DFT results

Task: estimate the PBEsol result for CuPd₂Sc (100) [No. 139] (8.0 Å thin film).
Answer: surface energy 1.83 J/m2

Q: What does HSE06 give for Cd₃Mg₂S₃Te₂ (11-20) [No. 160] (6.4 Å thin film)?
A: The surface energy is 0.34 J/m2.